Calculated properties

At the r²SCAN+rVV10 level, a shorted capacitor of wurtzite Al0.67Sc0.33N (0001) between Mo(110) electrodes (8 cation planes thick, ordered alloy with zigzag chains of the rarer cation, bcc Mo strained to fit the film, abrupt single-domain model, with Nb in place of the metal of the electrode's first plane at its top interface, polarized toward the top interface, at the interface that the polarization points away from) (remark: not checked against measurements) shows an areal density of Sc(film)–Mo(electrode) contacts of 15.7 per nm², a minimum d(Sc–Mo) across the interface (film Sc, electrode Mo) of 2.75 Å and a mean interfacial bond length between film Sc and electrode Mo of 3.28 Å.